Computed values

compound; system; functional; remark; result
the reactant complex of the gas-phase abstraction Al(CH3CH(CH3)O)(CH3)2 + OH → Al(CH3CH(CH2)O)(CH3)2 + H2O; doublet; ωB97M-V//ωB97X-D3(BJ); not checked against measurements; enthalpy at 298 K relative to the separated reactants -212.6 kJ/mol
low quartz (O2Si); point defect Gd_Si, chemical potentials referenced to the elemental phases; rev-vdW-DF2 with HSE06 band edges; "not converged with the cell's size; the guest's 4f shell is frozen; not checked against measurements"; "formation energy with Fermi level in mid gap 1.02 eV; most stable charge with Fermi level in mid gap -1 e"
Pca21-phase Hf0.5Zr0.5O2 doped with 12.5% Al and 6.25% Si (cation-site basis) and containing 3.12% compensating O vacancies (O-site basis); unstressed, disorder represented by a single Hf13Zr13Al4Si2O62 quasirandom cell; r2SCAN+rVV10; the polar phase is strongly distorted; "effective coordination number of Al 5.3; mean bond length of Al 1.925 Å; effective coordination number of Hf 6.0; mean bond length of Hf 2.097 Å; effective coordination number of Zr 6.3; mean bond length of Zr 2.125 Å"
rearranged OH-terminated amorphous InGaZnO4 with 1.7 OH/nm² replaced by Br; 1.16 nm² slab cell; RPBE//r2SCAN+rVV10; one patch of a glass that a learned potential made; shift of the vacuum level from the unmodified surface (against the potential deep in the slab) 0.62 eV
N at the Σ7 symmetric tilt grain boundary of bcc Mo with boundary plane (321) and tilt axis [-111]; 1 solute atom per 0.93 nm²; RPBE; the same calculation in r2SCAN missed its lab check; segregation energy from an interstitial site in bulk Mo (negative if bound) (most stable site) -1.60 eV
amorphous In-Ga-Zn oxide (In:Ga:Zn = 2:1:1); "Ga atom (bonded to 5 O; 2.60 Å from the defect) at interstitial H (charge -1; as a hydroxyl; nearest metals Ga at 2.4 Å, Zn at 2.6 Å, Ga at 2.6 Å, Ga at 2.6 Å and In at 2.9 Å)"; r²SCAN; "such values missed their lab check; a learned potential made the glass; the structure isn't a minimum in HSE06; metals trap two of the electrons, and in HSE06 such forms are almost never as stable as charge +1; includes a lasting rearrangement of the glass"; "quadrupole coupling C_Q of ⁷¹Ga -5.2 MHz; field-gradient asymmetry η 0.74"
HCOOH adsorbed on Si(110), with one H on each top Si atom; coverage 0.80 per nm², intact; r2SCAN+rVV10; at best metastable, as a reacted form is lower in r2SCAN+rVV10; "shortest nonbonded distance from adsorbate H to surface H 1.91 Å; largest change in O-H bond length on adsorption 0.005 Å; largest change in C-O bond length on adsorption -0.004 Å; largest change in C-H bond length on adsorption 0.001 Å"
amorphous GaZnO_x (Ga/Zn = 1/2); Zn atom (bonded to 5 O at 1.90 to 2.40 Å), defect-free, melt-quenched sample 1; HSE06 on r2SCAN geometries; "such values missed their lab check; a learned potential made the glass"; quadrupole coupling C_Q of ⁶⁷Zn -23.3 MHz
nitrided SiO2 film on the polar 4H-SiC surfaces; "O atom (bonded to 3 Si at 1.75 to 1.83 Å; 4.5 Å from the defect's centre; 3.3 Å into the amorphous SiO2 from the interface at the Si face (0001) of 4H-SiC) at an O vacancy (charge +2; 5.4 Å into the amorphous SiO2 from the interface at the Si face (0001) of 4H-SiC) in a stack"; PBEsol ΔSCF on HSE06 geometries; "atoms' shifts narrowly missed their lab check; one small model of the interface; atoms move off their sites"; "core-level O 1s binding-energy shift (relative to the same atom without the defect) 2.76 eV; initial-state part of the O 1s shift (relative to the same atom without the defect) 3.21 eV; final-state (screening) part of the O 1s shift (relative to the same atom without the defect) -0.45 eV"
N occupying the oxygen site in amorphous 3:1:1 In-Ga-Zn oxide; fourfold oxygen site, bonds of 1.96, 2.06 and 2.14 Å to Zn and 2.08 Å to In before defect formation; DD-PBE0; "a learned potential made the glass; not checked against measurements, and a related check on crystals missed; one site in one model"; "transition level below conduction band (+1/-1) 0.63 eV; transition level above valence band (+1/-1) 2.55 eV"
surface reaction SiFI2(ads) → SiFI(ads) + I(ads) on C49-TiSi2(021) with Si termination (lattice parameters a < c < b); -; harmonic transition-state theory on rev-vdW-DF2; "this method missed its lab check on barriers; no saddle, as the path falls straight to the products"; "log10 of the forward rate constant in s⁻¹ (200 °C) 11.7; log10 of the forward rate constant in s⁻¹ (300 °C) 11.8; log10 of the forward rate constant in s⁻¹ (400 °C) 11.8; log10 of the backward rate constant in s⁻¹ (300 °C, per site at unit coverages) 3.9"
reaction Al(C2H5)2(acac)* → Al(C2H5)(acac)* + C2H5* on Al/Sc-terminated Al3Sc(111); acac: acetylacetonate; r2SCAN+rVV10//rev-vdW-DF2; the same calculation in rev-vdW-DF2 missed its lab check; "activation barrier from the adsorbed reactant 1.17 eV; energy of the transition state relative to the gas-phase reactant -0.40 eV"
amorphous HfO2 with 6.7 OH per nm²; (ethylcyclopentadienyl)(pyrrolyl)ruthenium adsorbed, 1.19 nm² cell; r2SCAN+rVV10; one patch of a glass that a learned potential made; "change in the cell's dipole moment on adsorption (positive if its positive end points outward) 0.34 e Å; zero-point correction to the adsorption energy 0.05 eV; harmonic entropy of adsorption (250 °C, 1 bar) -206 J/(mol K)"
amorphous 3:1:2 indium-gallium-zinc oxide; Zn atom (bonded to 4 O at 1.86 to 2.08 Å), defect-free, melt-quenched sample 6; r²SCAN; "such values missed their lab check; a learned potential made the glass"; "quadrupole coupling C_Q of ⁶⁷Zn -32.6 MHz; field-gradient asymmetry η 0.54"
subsurface interstitial O under the Rh(100) surface; the most weakly bound atom of an adsorbed layer of 10.4 O atoms/nm² (6 per cell), with the others left on the surface, most stable site up to 2.15 Å deep; RPBE on rescaled rev-vdW-DF2 geometries; "the same calculation in rev-vdW-DF2 missed its lab check on pure metals; the layer reconstructs the surface, and other reconstructions may be lower"; energy relative to O on the surface 0.87 eV
a-Al2O3 with an OH site density of 7.2 sites/nm²; "tricarbonyl(trimethylenemethane)ruthenium adsorbed on a full inhibitor layer of (dimethylamino)trimethylsilane (bound by SiMe3(NMe2) + H* → SiC3H9* + C2H7N; 2.7 per nm²), in-plane cell area 1.11 nm²"; HSE06-D3(BJ)//r2SCAN+rVV10; "not checked against measurements; one patch of a glass that a learned potential made; the slab has a lower form"; molecular adsorption energy (negative if bound) -0.70 eV
intermediate in the gas-phase exchange of ligands between TaF5 and AlH3 to give TaHF4 and AlH2F; on the singlet surface, new bonds made with the old ones still present; ωB97X-D3(BJ); -; "Ta-F distance (bond that the reaction breaks) 2.08 Å; Ta-F Mayer bond order (bond that the reaction breaks) 0.46; Al-H distance (bond that the reaction breaks) 1.74 Å; Al-H Mayer bond order (bond that the reaction breaks) 0.41; Ta-H distance (bond that the reaction forms) 1.94 Å; Ta-H Mayer bond order (bond that the reaction forms) 0.52"
Cl adatom overlayer on Hf/N-terminated HfN(100); slab cell with a surface area of 1.03 nm²; r2SCAN+rVV10//rev-vdW-DF2; "not checked against measurements; the program warned about an electronic state"; "mean formation energy per adsorbate (1.0 per nm², against Cl2(g)) -3.77 eV; mean formation energy per adsorbate (1.9 per nm², against Cl2(g)) -3.71 eV; mean formation energy per adsorbate (3.9 per nm², against Cl2(g)) -3.62 eV; mean formation energy per adsorbate (4.9 per nm², against Cl2(g)) -3.59 eV; mean formation energy per adsorbate (6.8 per nm², against Cl2(g)) -3.41 eV; mean formation energy per adsorbate (7.8 per nm², against Cl2(g)) -3.38 eV"
pristine W(110); "reaction [CH2O]* + Hf(NMe2)4 → NMe2* + [CH2O]Hf(NMe2)3* (Hf(NMe2)4 = tetrakis(dimethylamido)hafnium) at a full inhibitor layer of trimethoxy(propyl)silane (bound by Si(nPr)(OMe)3 → SiC5H13O2* + CH2O* + ½ H2; 2.0 per nm²), in-plane cell area 1.48 nm²"; r2SCAN+rVV10; an unconfirmed saddle; "Bader charge of the reacting W atom at the transition state 0.60 e; Bader charge of the reacting O atom at the transition state -1.24 e; Bader charge of the reacting Hf atom at the transition state 2.46 e; Bader charge of the reacting N atom at the transition state -1.18 e"
β-CSi; point defect As_Si, in the q = +1 charge state; r²SCAN; -; displacement of As from the lattice site 0.00 Å
H-covered GaN(000-1); reaction H* + H* → H2(g) (recombinative desorption) at two neighbouring top atoms (N-H and N-H), H on three top atoms in four, 1.05 nm² cell; transition-state theory on HSE06-D3(BJ)//r2SCAN+rVV10; "r2SCAN+rVV10 missed its lab check on barriers; a lower path may exist; a spin crossing wasn't calculated; an unconfirmed saddle"; "log10 of the rate constant of crossing the barrier in s⁻¹ (700 °C) -13.7; log10 of the rate constant of crossing the barrier in s⁻¹ (900 °C) -8.8; log10 of the rate constant of crossing the barrier in s⁻¹ (1100 °C) -5.3"
aqueous-phase ligand exchange [Al(HO2)(H2O)5]²⁺ + HO2⁻ → [Al(HO2)2(H2O)4]⁺ + H2O; ligand, in any protonation state: peroxide; r2SCAN-D4/SMD//B3LYP-D4 with no outer waters; "the same calculation in ωB97M-V/SMD missed its lab check; the method's mean absolute error on like measurements is 8.8 log units"; log10 of the binding constant at 25 °C 16.9
the gas-phase reaction SiHMe3 + NH3 → SiMe3(NH2) + H2; -; CCSD(T)//PBE0-D3(BJ); "not checked against measurements; the barrier from the reactants' complex may be much higher"; activation enthalpy at 298 K (one step, from separated reactants) 181.9 kJ/mol
F_O in a-In2O3; on a threefold-coordinated O site with In neighbors at 2.09, 2.10 and 2.17 Å in the pristine host; HISS; "a learned potential made the glass; not checked against measurements; one site in one model"; transition level below conduction band (+1/-1) -0.92 eV